First-principles data

With HSE06, we obtain for BiMoSbO6 (C2) (wavelength: 248) an index of refraction at λ = 248 nm (HSE06) of 2.82 and a Δn at 248 nm (HSE06 bands) of 0.196. With HSE06, we obtain for CuAu-ordered GaAlAs2 (P-4m2) (wavelength: 248) an index of refraction at λ = 248 nm (HSE06) of 3.76 and a Δn at 248 nm (HSE06 bands) of 0.048. With HSE06, we obtain for stannite Cu2CdSiTe4 (wavelength: 248) an index of refraction at λ = 248 nm (HSE06) of 2.63 and a Δn at 248 nm (HSE06 bands) of 0.305. With HSE06, we obtain for AuInSe2 (R-3m) (wavelength: 248) an index of refraction at λ = 248 nm (HSE06) of 3.09 and a Δn at 248 nm (HSE06 bands) of 0.723.